When O-deficient site (V_O) with added N close to the a-SiO2/a-InGaZnO4 interface (6.4 Å into the a-InGaZnO4 from interface 1) is calculated with HISS (remark: one site in one model; a metastable level in HSE06; the glass itself may hold the carrier; the defect moves or rebonds away from this site; includes a wider rearrangement of the stack; an unsure charge correction; the same calculation in HSE06 missed its lab check), the defect level (+4/+3) above EV of a-InGaZnO4 is 3.45 eV.
When He interstitial at the Si-core 90° basal Shockley partial dislocation in hexagonal C1 Si1 (#186) (4H polytype, Burgers vector 1/3⟨1-100⟩, line along ⟨11-20⟩, glide plane (0001), core structure: glide set, with the single-period reconstruction, one defect per 12.3 Å of line) is calculated with r²SCAN (remark: this method missed its lab check in Si; the clean core has a lower form, which was corrected for), the binding energy to the dislocation in charge state 0 (positive = attractive) is 0.61 eV.
When inward diffusion of S at the Al/Co-terminated CoAl(110) surface (1.5 S atoms/nm², from its most stable site on the surface to that 2.15 to 4.3 Å deep) is calculated with RPBE + harmonic transition-state theory on rescaled rev-vdW-DF2 geometries and vibrations (remark: not checked against measurements; the saddle leads to a state with a displaced host atom), the log10 k (k in s⁻¹) at 200 °C is -68.7, the log10 k (k in s⁻¹) at 300 °C is -54.6 and the log10 k (k in s⁻¹) at 400 °C is -44.7.
When an excess carbon atom in a-Ru72B28 (averaged over cells, excluding ZPE) is calculated with r²SCAN (remark: not checked against measurements; a site's energy may be too low, if the glass itself settled; a most stable site has a host atom moved to another place, and a lower one may have been missed; for H in metallic glasses such barriers are mostly above the measured ones; a learned potential made the glass), the activation barrier for diffusion is 1.71 eV.
We ran LAK on r²SCAN geometries on a Zn atom (bonded to 3 O and 1 H; to 3 O without the defect; 1.68 Å from the defect) at two interstitial H from a split H2 (charge 0; as one H on metal and a hydroxyl; the metals nearest to either H are Zn at 1.7 Å, Zn at 1.7 Å, Zn at 2.3 Å, Ga at 2.4 Å and Ga at 2.6 Å) in low-density non-crystalline InGaZnO4 (mass density 5.53 g/cm³) (remark: such values missed their lab check; a learned potential made the glass) and found that its ⁶⁷Zn C_Q is -10.5 MHz.
When the gas-phase protolysis GeCl2I2 + HI → GeClI3 + HCl is calculated with r²SCAN-D4//ωB97X-D3(BJ) (remark: the same calculation in ωB97M-V missed its lab check on activation energies), the singlet TS enthalpy relative to isolated reactants (T = 298 K) is 113.0 kJ mol⁻¹.
When Ti2N (P42/mnm) (anti-rutile-type structure, in tension along [001], other stresses relaxed) is calculated with PBEsol, the σ_true at 1% tensile strain is 4.02 GPa, the σ_true at 2.5% tensile strain is 9.56 GPa, the σ_true at 5% tensile strain is 17.6 GPa, the σ_true at 7.5% tensile strain is 23.8 GPa, the σ_true at 10% tensile strain is 28.7 GPa and the σ_true at 12.5% tensile strain is 32.7 GPa.
We ran binary-encounter-Bethe (BEB) theory on G0W0 levels//ωB97X-D3(BJ) on gaseous Al(O)Me (name: methyloxoaluminium) (remark: not checked against measurements) and found that its total ionisation cross section σ_ion for 70 eV electrons is 8.32 Å², its total ionisation cross section σ_ion for 100 eV electrons is 8.05 Å², its total ionisation cross section σ_ion for 200 eV electrons is 6.35 Å², its total ionisation cross section σ_ion for 500 eV electrons is 3.71 Å² and its total ionisation cross section σ_ion for 1000 eV electrons is 2.24 Å².
When the product complex of the gas-phase protolysis Ni(Me-amd)2 + HI → Ni(Me-amd)I + HMe-amd (singlet; HMe-amd: N,N'-dimethylacetamidine, Me-amd: N,N'-dimethylacetamidinate) is calculated with ωB97X-D3(BJ), the distance between the Ni and N atoms whose bond is broken in the reaction is 1.91 Å, the Mayer bond order for the nickel–nitrogen bond that undergoes cleavage in the reaction is 0.56, the distance between the H and I atoms whose bond is broken in the reaction is 2.74 Å, the Mayer bond order for the hydrogen–iodine bond that undergoes cleavage in the reaction is 0.07, the d(Ni–I) for the bond formed by the reaction is 2.49 Å and the Mayer bond order of the Ni–I bond formed in the reaction is 0.81.
We ran PBE0-D3(BJ)/SMD//B3LYP-D4 on hydrolytic Si–N scission mediated by aqueous NH3 in a Si(NH2)(OH)2-NHSiH3 cluster representing silicon nitride (associative attack at 1 molar etchant, with 3 more water molecules included explicitly) (remark: this method missed its lab check; the change with temperature is unreliable; ωB97M-V's Si-N barriers are far below those from measured etch rates) and found that its base-10 logarithm of the per-bond Eyring rate in s⁻¹ at 80 °C and an etchant concentration of 1 mol L⁻¹ is 4.0.
When a Ti–Ga defect pair (Ti_{Mg}–Ga_{Mg}) in rock-salt MgO (charge -1, spin 1, about C2v symmetry, nucleus: Mg with 6 O at 2.10 to 2.15 Å, 2.87 Å from the atom with the most spin, mean of 4 alike) is calculated with HSE06 (remark: the isotropic part lacks core polarization), the isotropic hyperfine constant a(²⁵Mg) is 0.44 MHz and the axial component b of the ²⁵Mg hyperfine tensor (A∥ = A_iso + 2b) is -0.25 MHz.
We ran HSE06 on r²SCAN geometries on an O atom (bonded to 2 In, 1 Ga and 1 Zn; 3.18 Å from the defect) at interstitial H (charge -1; as a hydroxyl; nearest metals In at 2.6 Å, Zn at 2.6 Å, Zn at 2.6 Å, In at 2.7 Å and In at 2.8 Å) in amorphous mixed oxide of indium, gallium and zinc in the atomic proportions 2:1:2 (remark: such values missed their lab check; a learned potential made the glass; it may ionize in a larger cell; metals trap two of the electrons, and in HSE06 such forms are almost never as stable as charge +1) and found that its ¹⁷O NMR quadrupolar coupling parameter C_Q is -3.88 MHz.
When a random atom in amorphous mixed oxide of indium, gallium and zinc in the atomic proportions 1:3:6 (defects: none) is calculated with HSE06 ΔSCF on r²SCAN geometries (remark: not checked against measurements; a learned potential made the glass), the ΔEB(O 1s) averaged over the 6 sites with a first coordination shell of 1 In and 3 Zn, measured from the mean O value in the film without defects is -0.36 eV, the average O 1s chemical shift for oxygen bonded to 4 Zn (3 sites, relative to the mean oxygen binding energy in the defect-free film) is -0.06 eV, the mean Zn 2p binding energy of 16 sites minus that of all Zn atoms in the defect-free film is 0.05 eV, the Zn 2p core-level binding energy shift relative to the Zn average in the defect-free film (minimum over 16 sites) is -0.53 eV, the Eb(Zn 2p, highest of 16 sites) − Eb(Zn 2p, defect-free film mean) is 0.62 eV and the Zn 2p binding energy shift scatter (1σ, 16 sites) is 0.34 eV.
When antipolar orthorhombic Pbca Hf0.5Zr0.5O2 with a magnesium cation fraction of 3.12% and a compensating oxygen-vacancy concentration of 1.56% of O sites (lattice-matched to the polar phase's (001) plane under +3% biaxial strain, own minimum-energy orientation, cation disorder from a single Zr16Hf15MgO63 SQS) is calculated with r²SCAN+rVV10 (remark: not checked against measurements), the calculated bandgap energy (counting any defect levels) is 4.30 eV.
We ran r²SCAN on HSE06 geometries on a Si–F defect pair (Si_{Hf}–F_{O}) in monoclinic HfO2 (charge 0, spin 1/2, on the O site with 3 Hf at a mean 2.08 Å, about C1 symmetry, nucleus: O with 3 Hf at 2.08 to 2.18 Å, 2.44 Å from the atom with the most spin) (remark: in a test radical the isotropic part was over 25% off the all-electron value) and found that its isotropic part of the ¹⁷O hyperfine tensor is -67.4 MHz and its ¹⁷O dipolar hyperfine coupling T (A∥ = a_iso + 2T) is -6.64 MHz.
When the Rh-F pair (Rh on Cu's site and F on Cu's site) in Cu (Fm-3m) (108-site supercell, 2.93 Å apart, on lattice sites 2.53 Å apart, sharing no host neighbours) is calculated with RPBE on rescaled r²SCAN geometries (remark: the same calculation in r2SCAN missed its lab check on indium's pairs in Cu and Ag), the binding energy (positive for attraction) is -0.136 eV.
We ran PBEsol + non-self-consistent spin-orbit coupling on rescaled r²SCAN geometries on a freestanding (0001) thin film (t = 2.06 nm) of trigonal Al3 Pd2 (#164) (atomic layers: 20, termination: Al on Pd (both faces), unrelaxed first interlayer spacing: 1.02 Å, temperature: 300 K, current direction: [1-100]) (remark: not checked against measurements) and found that its Sharvin conductance per unit width with EF shifted by -0.2 eV is 14.9 G₀/nm, its Sharvin conductance per unit width with EF shifted by -0.1 eV is 14.1 G₀/nm, its Sharvin conductance per unit width with EF shifted by +0.1 eV is 13.9 G₀/nm and its Sharvin conductance per unit width with EF shifted by +0.2 eV is 14.0 G₀/nm.
We ran HSE06 ΔSCF on r²SCAN+rVV10 geometries on an N atom (in C10H26HfN3; bonded to 2 C and Hf; one of 2 alike) of the adsorbed product of the step O-Hf(NEt2)3* → O-Hf(NHEt)(NEt2)2* + CH2=CH2 (earlier: Hf(NEt2)4 binds at O-H and loses NEt2 as HNEt2) on (101) surface of α-cristobalite SiO2 with a single-silanol density of 4.9 nm⁻² (coverage 0.61 × 10¹⁴ cm⁻²) (remark: not checked against measurements; the product may have lower forms) and found that its N 1s binding-energy shift relative to gas-phase Hf(NEt2)4 (N bonded to 2 C and Hf) is 0.09 eV.
When the post-reaction complex of the ligand exchange Al(CH3)2Cl + SiH2I2 → Al(CH3)2I + SiH2ClI in the gas phase (S = 0) is calculated with PW6B95-D3(BJ)//ωB97X-D3(BJ) (remark: not checked against measurements), the ΔH(298 K) relative to separated reactants is -34.7 kJ mol⁻¹.
When a Si vacancy close to the interface of a Si0.5Ge0.5 epilayer pseudomorphically strained to Si(001) (2.1 Å inside Si0.5Ge0.5 measured from interface 1, 1 Ge + 3 Si first neighbours, Fermi energy at the top of the Si0.5Ge0.5 valence band, μ_Si referenced to Si) is calculated with HSE06 (remark: one site in one model; not checked against measurements), the formation energy of the 0 charge state is 3.27 eV, the formation energy of the -1 charge state is 3.62 eV and the formation energy of the -2 charge state is 4.28 eV.
When a vacancy–P defect pair (V_{In}–P_{In}) in zinc-blende InP (charge 0, spin 1/2, about Cs symmetry, nucleus: P with 4 P at 2.18 to 2.27 Å, part of the defect, 6.6 Å from the atom with the most spin) is calculated with DD-PBE0 on HSE06 geometries (remark: a lower, rearranged state exists; the isotropic part lacks core polarization), the A_iso(³¹P) is -3.28 MHz and the ³¹P dipolar HFC A_dip (A∥ = A_iso + 2A_dip) is 0.32 MHz.
We ran rev-vdW-DF2 on an antiparallel heterobilayer of MgCl2 on SnS2 undergoing interlayer sliding from AbC AcB to AbC BaC (sites labeled bottom to top, uppercase for anions and lowercase for cations, strained to the same lattice parameter) (remark: not checked against measurements) and found that its cell parameter a is 3.660 Å, its Δ(V_vac,top − V_vac,bottom) is 5.7 mV, its switchable P_2D (half the absolute change in vertical dipole per area) is 0.025 pC/m and its maximum interlayer shear stress for sliding out of AbC AcB stacking is 231 MPa.
When O-site N in amorphous Ga-Zn mixed oxide ([Ga]:[Zn] = 2:1) (n-type limit (EF at the CBM), references ½N2 and ½O2) is calculated with DD-PBE0 (remark: a learned potential made the glass; not checked against measurements, and a related check on crystals missed; a single hole may be bound too weakly), the SD of E_form over sites (charge state 0) is 0.19 eV.
When AbbA BccB stacking of GaSe-type Ga2SSe (Se-Ga-Ga-S from the bottom) on GaSe-type Ga2SSe (S-Ga-Ga-Se from the bottom) (stacking listed bottom to top, anions in uppercase) is calculated with HSE06 on r²SCAN+rVV10 geometries (remark: not checked against measurements), the calculated bandgap energy is 2.67 eV.
When a Zn–N defect pair (Zn_{Ga}–N_{O}) in monoclinic Ga2O3 (charge +2, spin 1, on the Ga site with 4 O at a mean 1.84 Å and the O site with 3 Ga at a mean 1.91 Å, about C1 symmetry, nucleus: Ga with 5 O at 1.89 to 2.05 Å, 3.05 Å from the atom with the most spin) is calculated with HSE06 (remark: the ground state is unsure; the isotropic part lacks core polarization), the ⁶⁹Ga principal hyperfine coupling constant (smallest in magnitude) is 5.66 MHz, the ⁶⁹Ga principal hyperfine coupling constant (second largest in magnitude) is 5.79 MHz and the ⁶⁹Ga principal hyperfine coupling constant (largest in magnitude) is 11.2 MHz.
When the cleavage of the Si-N bond in Si(NHSiH3)(NH2)2-NH2 (Si3N4 cluster model) by aqueous HF in the presence of HCl (3 additional explicit water molecules, 1 M preassociated etchant, alternative associative pathway, not the lowest path found) is calculated with r²SCAN-D4/SMD//B3LYP-D4 (remark: this method missed its lab check; ωB97M-V's Si-N barriers are far below those from measured etch rates), the Gibbs energy of activation at 25 °C taken as the largest increase from the reactants or any preceding minimum is 31.9 kJ mol⁻¹.
When cleavage on the (110) plane of RuO2 (P42/mnm) (rutile-type structure, cut between atomic planes 0.70 Å apart, with O outermost on both sides) is calculated with r²SCAN (remark: alternating moments, which are left out, would lower it), the cleavage stress σ at an opening of 1.05 Å (unrelaxed) is 14.6 GPa, the cleavage stress σ at an opening of 1.4 Å (unrelaxed) is 8.20 GPa, the cleavage stress σ at an opening of 1.9 Å (unrelaxed) is 3.57 GPa, the cleavage stress σ at an opening of 2.6 Å (unrelaxed) is 1.20 GPa and the cleavage stress σ at an opening of 3.6 Å (unrelaxed) is 0.34 GPa.
When a Ga atom (bonded to 4 O; 3.30 Å from the defect) at an O vacancy holding two H (charge +2; as one H on metal and a hydroxyl; the missing O was bonded to 2 Ga and 1 Zn; nearest metals Ga at 1.8 Å, Ga at 2.1 Å, Zn at 2.5 Å, Ga at 2.9 Å and Ga at 3.1 Å) in amorphous Ga-Zn oxide (Ga:Zn = 5:1) is calculated with HSE06 on r²SCAN geometries (remark: such values missed their lab check; a learned potential made the glass; the sign means little, as η is near 1), the ⁷¹Ga quadrupolar coupling constant C_Q is 20.5 MHz.
When a Zn atom (with a share of the trapped electrons; neighbours O at 2.01, 2.05 and 2.09 Å; nearest metal In at 2.77 Å; 3.52 Å from the defect) at interstitial H (charge -1; as a hydroxyl; nearest metals Zn at 2.5 Å, In at 2.5 Å, Zn at 2.5 Å, Zn at 2.6 Å and In at 2.7 Å) in amorphous mixed oxide of indium, gallium and zinc in the atomic proportions 2:1:3 is calculated with r²SCAN (remark: such values missed their lab check; a learned potential made the glass; it may ionize in a larger cell; metals trap two of the electrons, and in HSE06 such forms are almost never as stable as charge +1), the ⁶⁷Zn C_Q is 8.4 MHz and the asymmetry parameter of the nuclear quadrupole interaction is 0.42.
When Au on Si's site next to interstitial Li in diamond cubic Si (Fd-3m) (charge 0, spin 1, about C3v symmetry, nucleus: Li with 9 Si at 2.47 to 2.76 Å and 1 Au at 2.48 Å, part of the defect, 2.48 Å from the atom with the most spin) is calculated with HSE06 (remark: the ground state is unsure), the contact hyperfine coupling to the lithium-7 nucleus is -1.69 MHz, the ⁷Li dipolar hyperfine coupling T (A∥ = a_iso + 2T) is 0.14 MHz, the e²qQ/h for ⁷Li is 0.14 MHz, the ∫(ρ↑ − ρ↓) dV over the atom's Voronoi cell is 0.031 electrons and the atomic p spin population ρp (PAW sphere) is 0.001 electrons.
We ran PBEsol on an interstitial P atom (P_{i}) in cubic Y2O3 (in the lowest-lying minimum on its diffusion path) (remark: a rival form or path lies close; not checked against measurements) and found that its lowest eigenvalue of the elastic dipole tensor in charge state -1, with the Fermi level at the VBM (positive for lattice expansion) is 3.2 eV, its intermediate principal value of the force dipole tensor (elastic dipole, positive for dilation of the crystal) in the -1 charge state, EF at the valence band top is 12.8 eV and its maximum principal elastic dipole, charge -1, EF − E_VBM = 0 (positive for expansion) is 28.0 eV.
When the gas-phase reaction Hf(MeCp)2(CH3)2 + cyclo[OSiH2OSiH2] → Hf(OSiH2OSiH2(cyclo[C(CH3)CHCHCHCH]))(MeCp)(CH3)2 (second reactant: a molecular model of a siloxane ring of two Si; surface modeled: silica) is calculated with ωB97X-D3(BJ), the partial charge on the product's hafnium atom (Hirshfeld scheme) is 0.68 e and the Hirshfeld charge of the reaction-site Si atom in the product is 0.40 e.